| compound | symmetry | case | method | remark | result |
|---|---|---|---|---|---|
| ordered Sn0.25Ge0.75S1.25Se0.75 | - | two-dimensional crystal | DFT-PBEsol | doubtful | electron affinity χ 5.61 eV |
| Ti7NbN8 | C2/m | - | DFT-PBEsol | - | average DOS within approximately ±0.4 eV of the Fermi level 0.399 states/eV per atom |